First-principles data

At the r2SCAN level, Cl<sub>C</sub> in C (space group Fd-3m, cubic) (q = +1) shows a minimum principal value of the onsite force-constant tensor Φ<sub>ii</sub> of the chlorine atom of 34.4 eV/Å², an on-site IFC of Cl (intermediate axis) of 34.4 eV/Å² and a maximum principal value of the onsite force-constant tensor Φ<sub>ii</sub> of the chlorine atom of 35.8 eV/Å².
At the HSE06 level, Cl<sub>O</sub> in argutite (GeO<sub>2</sub>) (q = +1) (remark: rough, as an atom is too loosely held to be harmonic) shows a minimum principal value of the onsite force-constant tensor Φ<sub>ii</sub> of the chlorine atom of 2.5 eV/Å², an on-site IFC of Cl (intermediate axis) of 20.9 eV/Å² and a maximum principal value of the onsite force-constant tensor Φ<sub>ii</sub> of the chlorine atom of 34.8 eV/Å².
At the r2SCAN level, Cl on O's site in beta-Ga2O3 (space group C2/m) (threefold (two octahedral Ga neighbors) O site, charge +1) shows a minimum principal value of the onsite force-constant tensor Φ<sub>ii</sub> of the chlorine atom of 7.1 eV/Å², an on-site IFC of Cl (intermediate axis) of 8.6 eV/Å² and a maximum principal value of the onsite force-constant tensor Φ<sub>ii</sub> of the chlorine atom of 15.0 eV/Å².